First-principles data

Crystal, Symmetry, Case, Method, Remark, Result
bare Cu(111) surface, -, "band of the symmetric Cu-O stretch of O bonded to three Cu and Ru (2 modes per cell) at the reacting site after the step RuO4 → RuO3* + O*, 0.9 nm² surface cell", r2SCAN+rVV10, the product may have lower forms, mean bond distance of the stretching bonds 2.006 Å; longitudinal Cartesian force constant between the bonded atoms 4.2 eV/Å²
beta-gallium sesquioxide, -, "silicon-zinc pair (SiGa–ZnGa), charge +1, spin 1/2, on the Ga site with 4 O at a mean 1.84 Å and the Ga site with 4 O at a mean 1.84 Å, about C1 symmetry, nucleus: Si with 4 O at 1.63 to 1.66 Å, part of the defect, 4.72 Å from the atom with the most spin", HSE06, the isotropic part lacks core polarization, eigenvalue of A(²⁹Si) closest to zero -0.10 MHz; middle principal silicon-29 HFC value by magnitude 0.26 MHz; ²⁹Si principal hyperfine coupling constant of largest magnitude 0.30 MHz
Mg2/Ag(111), -, "lowest-energy structure found, unreacted with the surface", PBEsol, the same calculation in r2SCAN+rVV10 missed its lab check, "energy released per atom when isolated adatoms aggregate into the cluster (positive if exothermic) -0.03 eV; reaction energy for cluster(N) → cluster(N−1) + isolated adatom, all adsorbed -0.06 eV; per-atom energy with the bulk metal as zero 0.12 eV; per-atom atomization energy of the supported cluster, to free atoms and the bare surface 1.59 eV"
α-Al2O3, R-3c, "C on Al's site next to a vacancy of Al, charge +2, spin 2, about C1 symmetry, nucleus: O with 3 Al at 1.87 to 1.94 Å, 9.35 Å from the atom with the most spin, mean of 2 alike", HSE06, the ground state is unsure, ¹⁷O A-tensor eigenvalue of smallest magnitude 18.0 MHz; intermediate-magnitude principal value of the ¹⁷O hyperfine tensor 18.2 MHz; principal component of A(¹⁷O) with the largest absolute value -72.4 MHz; A_iso^core(¹⁷O) 25.3 MHz
host oxygen atom close to the Si₄O₅N₂/Si(001) interface, -, "0.6 Å into the Si from interface 2, total charge +1, reaction: H in a bond of the channel → H on the interface's O", r2SCAN + harmonic transition-state theory, one path at one site in one model; an end point may not be fully relaxed; only H's modes are counted; no tunnelling; not checked against measurements, KIE (kH/kD) of the reverse reaction at 125 °C 4.1; KIE (kH/kD) of the reverse reaction at 400 °C 2.3
"MoO₂Br₂ + Ga(CH₃)₃ → MoO₂(CH₃)Br + Ga(CH₃)₂Br TS (ligand exchange, gas phase)", -, on the singlet potential energy surface, ωB97X-D3(BJ), -, imaginary frequency ν‡ (absolute value) 108 cm⁻¹; d(O–Ga) of the additional bond between the reactants 2.19 Å; Mayer bond order (MBO) of the additional O–Ga bond linking the reactants 0.19; overall charge on the first reactant's atoms by Hirshfeld (stockholder) partitioning 0.06 e
borophosphosilicate glass with three B and two P to 14 Si (modelled as Si28B6P4O75), -, "reaction P=O + H2 → P(H)-OH of one molecule with one P=O bond, at one 1.46 Å bond picked as typical, with the attacked P bonded to 4 O, and the double bond's O to 1 P", r2SCAN on r2SCAN+rVV10 geometries, the same calculation in r2SCAN+rVV10 missed its lab check on reaction energies; the glass is a bond-switching model, ΔEr with respect to the isolated gas molecule and the empty glass host (exothermic if < 0) 0.70 eV
Mo, Im-3m, "solute Pt on the (110) surface, unreconstructed, with the step along [1-11], on the vicinal (5 4 -1) surface with terraces 11.5 Å wide, one Pt per 8.1 Å of step", RPBE on rescaled PBEsol geometries, the same calculation in r2SCAN+rVV10 missed its lab check, "terrace-to-step segregation energy (lowest-energy site on each, positive for enrichment at steps) 0.24 eV; shift in step-edge energy per unit length for terrace-to-step transfer of platinum -29 meV/Å; log10 of the step-to-terrace site occupancy ratio (most stable site of each, dilute Boltzmann estimate at 25 °C) 4.0; log10 of the step-to-terrace site occupancy ratio (most stable site of each, dilute Boltzmann estimate at 200 °C) 2.5; log10 of the step-to-terrace site occupancy ratio (most stable site of each, dilute Boltzmann estimate at 400 °C) 1.8"